With r²SCAN+U, we obtain for Mn3Fe3(PO4)4 (No. 4) a VBM offset between the two spin channels of 0.03 eV and a spin splitting between the conduction band edges of 0.11 eV.
Calculations on Rb4ScPu3S8 (R-3m) with r²SCAN+rVV10 yield a VBM offset between the two spin channels of 1.80 eV and a spin splitting between the conduction band edges of 0.45 eV.
With r2SCAN, we obtain for Am3O4Br (No. 63) a VBM offset between the two spin channels of 2.61 eV and a spin splitting between the conduction band edges of 1.69 eV.
Calculations on Cs4NpBr7 (C2/m) with r²SCAN+U yield a VBM offset between the two spin channels of 0.81 eV and a spin splitting between the conduction band edges of 0.82 eV.
Calculations on KSrUCl6 (No. 163) with r²SCAN+U yield a VBM offset between the two spin channels of 3.29 eV and a spin splitting between the conduction band edges of 0.39 eV.
With r2SCAN, we obtain for CaEu2(BO3)2 (No. 12) a VBM offset between the two spin channels of 4.06 eV and a spin splitting between the conduction band edges of 0.45 eV.
Calculations on Fr2PuO2Br4 (No. 14) with r²SCAN+U yield a VBM offset between the two spin channels of 0.01 eV and a spin splitting between the conduction band edges of 0.38 eV.
Calculations on Co2Mn3O8 (No. 31) with r²SCAN+U yield a VBM offset between the two spin channels of 0.13 eV and a spin splitting between the conduction band edges of 0.60 eV.
Calculations on Rb3NaPa3Se8 (R-3m) with r²SCAN+rVV10 yield a VBM offset between the two spin channels of 1.43 eV and a spin splitting between the conduction band edges of 0.33 eV.
Calculations on In3PaBr7 (Cm) with r²SCAN+rVV10 yield a VBM offset between the two spin channels of 0.85 eV and a spin splitting between the conduction band edges of 0.53 eV.
Calculations on TlEu(CO3)2 (No. 15) with r2SCAN yield a VBM offset between the two spin channels of 0.20 eV and a spin splitting between the conduction band edges of 4.06 eV.
With r²SCAN+U, we obtain for Mn2Fe3Cr(PO4)6 (P1) a VBM offset between the two spin channels of 0.56 eV and a spin splitting between the conduction band edges of 1.99 eV.
With r²SCAN+U, we obtain for Yb2FeSbO7 (No. 74) a VBM offset between the two spin channels of 0.02 eV and a spin splitting between the conduction band edges of 2.28 eV.
With r²SCAN+U+rVV10, we obtain for Cs2RbVBr6 (No. 225) a VBM offset between the two spin channels of 0.31 eV and a spin splitting between the conduction band edges of 1.19 eV.
Calculations on K6TlF12 (R-3) with r2SCAN yield a VBM offset between the two spin channels of 0.01 eV and a spin splitting between the conduction band edges of 3.31 eV.
Calculations on LiCe2AgO2Te2 (No. 115) with r2SCAN yield a VBM offset between the two spin channels of 0.92 eV and a spin splitting between the conduction band edges of 0.60 eV.